Simulation summary

Sr2PtH4 in I4/mmm, neutral platinum interstitial (Pt_{i}), 35-atom cell, from the pure elements / r2SCAN+D3(BJ) / defect formation enthalpy ΔH_f -0.1 eV
SrAg2InGa in Imm2, neutral vacancy on the strontium sublattice (VSr), 25-atom cell, from the pure elements / WC (remark: doubtful: it includes the strain energy of another functional's geometry) / defect formation enthalpy ΔH_f 3.6 eV
LiBa5Nb4O15 in R-3m, neutral O vacancy (site 3 of 3), 25-atom cell, from the pure elements / GGA-PBEsol / defect formation enthalpy ΔH_f 6.2 eV
Ta6WC7 in C2/m, neutral W-on-Ta antisite (site 1 of 3), 56-atom cell, from the pure elements / GGA-PBEsol (remark: doubtful) / defect formation enthalpy ΔH_f 1.7 eV
B4P3As in P3m1, neutral B vacancy (site 3 of 4), 32-atom cell, from the pure elements / mBEEF / defect formation enthalpy ΔH_f 2.6 eV
W3MoGe2Si6 in C2/m, neutral Ge vacancy, 36-atom cell, from the pure elements / HSE (remark: doubtful: it includes the strain energy of another functional's geometry) / defect formation enthalpy ΔH_f 2.4 eV
YZr3Al8 in R3m, neutral Zr vacancy (next to 12 Al, 3 Y and 1 Zr), 36-atom cell, from the pure elements / r²SCAN / defect formation enthalpy ΔH_f 1.9 eV
MgLaSn6 in P4/mmm, neutral magnesium antisite on the lanthanum site (MgLa), 32-atom cell, from the pure elements / vdW-DF2 (remark: doubtful: it includes the strain energy of another functional's geometry) / defect formation enthalpy ΔH_f 1.9 eV
ScPd9Ag2 in P4/mmm, neutral silver antisite on the palladium site (AgPd) (site 1 of 4), 24-atom cell, from the pure elements / GGA-PBEsol / defect formation enthalpy ΔH_f 0.5 eV
GaAl5As4Sb2 in P2, neutral gallium interstitial (Ga_{i}), 24-atom cell, from the pure elements / r2SCAN+D4 / defect formation enthalpy ΔH_f 2.7 eV
Li2SnS3 in C2/c, neutral tin antisite on the sulfur site (SnS) (site 2 of 3), 24-atom cell, from the pure elements / r2SCAN+rVV10 (remark: doubtful: it includes the strain energy of another functional's geometry) / defect formation enthalpy ΔH_f 2.6 eV
MgSc3Pd12 in P4/mmm, neutral vacancy on the palladium sublattice (VPd) (site 4 of 5), 32-atom cell, from the pure elements / SOGGA (remark: doubtful: it includes the strain energy of another functional's geometry) / defect formation enthalpy ΔH_f 2.0 eV
ordered Ge2.5Si4.5C in Pm, neutral vacancy on the carbon sublattice (VC) (next to 4 Si), 32-atom cell, from the pure elements / r²SCAN (remark: doubtful) / defect formation enthalpy ΔH_f 1.2 eV
SrCrF5 in C2/c, neutral F vacancy (site 1 of 3), 28-atom cell, from the pure elements / GGA-PBEsol / defect formation enthalpy ΔH_f 5.0 eV
SrAg4 in I4/mmm, neutral vacancy on the silver sublattice (VAg) (8-fold site), 25-atom cell, Ag-rich / r²SCAN / defect formation enthalpy ΔH_f 0.4 eV
Ga5Al2P5As2 in Cm, neutral vacancy on the phosphorus sublattice (VP) (site 4 of 5), 28-atom cell, from the pure elements / GGA-PBEsol / defect formation enthalpy ΔH_f 3.6 eV
ordered Sn0.125Ge0.75Si0.125 in Cm, neutral vacancy on the silicon sublattice (VSi) (next to 4 Ge), 48-atom cell, from the pure elements / MACE-MPA-0 (machine-learned potential) (remark: doubtful: a label or description may not fit the structure that was computed) / defect formation enthalpy ΔH_f 1.7 eV
RuNiCu4Al6 in P4mm, neutral ruthenium antisite on the copper site (RuCu) (site 2 of 4), 48-atom cell, from the pure elements / r²SCAN / defect formation enthalpy ΔH_f -1.9 eV
AuCu2InS4 in I-42m, neutral Au vacancy, 32-atom cell, from the pure elements / r²SCAN / defect formation enthalpy ΔH_f 0.9 eV
ZnIn5Te8 in C2, neutral vacancy on the indium sublattice (VIn) (site 1 of 4), 28-atom cell, from the pure elements / GGA-PBEsol / defect formation enthalpy ΔH_f 0.5 eV
ordered InAs0.25Sb0.75 in Pm, neutral vacancy on the antimony sublattice (VSb) (site 3 of 3), 32-atom cell, from the pure elements / HSE (remark: doubtful: it includes the strain energy of another functional's geometry) / defect formation enthalpy ΔH_f 2.5 eV
B1 NpS, neutral vacancy on the neptunium sublattice (VNp), 32-atom cell, S-rich / GGA-PBEsol / defect formation enthalpy ΔH_f -1.2 eV
TiMo2Al8 in Cm, neutral Mo vacancy (next to 11 Al and 1 Ti), 33-atom cell, from the pure elements / LDA (remark: doubtful: it includes the strain energy of another functional's geometry) / defect formation enthalpy ΔH_f 1.9 eV
NbW3Se5Te3 in Cm, neutral vacancy on the selenium sublattice (VSe) (site 1 of 5), 24-atom cell, from the pure elements / HSE (remark: doubtful: it includes the strain energy of another functional's geometry) / defect formation enthalpy ΔH_f 3.4 eV